{"formula": "Ba₂Pb₂SbSe₂Br", "sg": "I4/mmm", "xc": "DFT (PBEsol)", "formation energy [eV/atom]": -1.1}
{"formula": "CsLiZnF₆", "sg": "P312", "xc": "PET-MAD-S 1.6 (machine-learned potential)", "formation energy [eV/atom]": -2.2}